Calculated properties

## BiMgLaSb (P4/nmm)
PET-OMat-S (machine-learned potential) results
formation energy per atom: -0.69 eV atom⁻¹

## Ti2NBr (P-6m2)
DFT (PBE) results
formation energy per atom: -0.83 eV atom⁻¹

## Bi5Pd4Eu2 (P2_1/m)
PBE+U results
formation energy per atom: -0.51 eV atom⁻¹

## B8N7Sb (Fmm2)
PET-OMat-S (machine-learned potential) results
remark: doubtful: it includes the strain energy of another functional's geometry
formation energy per atom: -0.36 eV atom⁻¹

## GaIn2Te4 (P3m1)
DFT-LDA results
formation energy per atom: -0.19 eV atom⁻¹

## cobalt disilicide (CoSi2) (P6/mmm)
r2SCAN meta-GGA results
remark: doubtful: it includes the strain energy of another functional's geometry
formation energy per atom: 0.47 eV atom⁻¹
lab value: CoSi2 (Fm-3m): formation enthalpy -103 kJ/mol

## VRhSr4O8 (P4/mmm)
PBE+U results
formation energy per atom: -2.69 eV atom⁻¹

## ScLiS2 (P3m1)
SevenNet-l3i5 (machine-learned potential) results
formation energy per atom: -1.57 eV atom⁻¹

## SnHfS2Se2 (Pm)
DFT-LDA results
remark: doubtful: it includes the strain energy of another functional's geometry
formation energy per atom: -0.90 eV atom⁻¹

## Cd4PbSeTe4 (R3m)
MACE-MPA-0 (machine-learned potential) results
formation energy per atom: -0.45 eV atom⁻¹

## Mn17Sc2Ca3Ge8 (Amm2)
DFT (PBE) results
formation energy per atom: -0.09 eV atom⁻¹

## Bi3Ba5 (P6_3/mcm)
PET-OMAD-S (machine-learned potential) results
formation energy per atom: -0.91 eV atom⁻¹

## Co6MoAl (P4/mmm)
DFT-LDA results
formation energy per atom: -0.22 eV atom⁻¹

## ordered Ta0.5Nb0.5N (P-6m2)
MACE-MPA-0 (machine-learned potential) results
formation energy per atom: -1.09 eV atom⁻¹

## ordered Cd0.5Zn0.5O (R3m)
DFT (PBEsol) results
formation energy per atom: -1.20 eV atom⁻¹

## β-Sc3LaB4O12
MACE-MPA-0+D3(BJ) (machine-learned potential) results
formation energy per atom: -3.26 eV atom⁻¹